Simulation summary

When Si2 adsorbed on Rh(211) is calculated with rev-vdW-DF2 (remark: an adsorbate's atoms are at most weakly bonded to each other), the shortest interfacial Si–Rh bond, adsorbate Si to surface Rh is 2.35 Å and the adsorbate Si–Si bond length is 2.91 Å.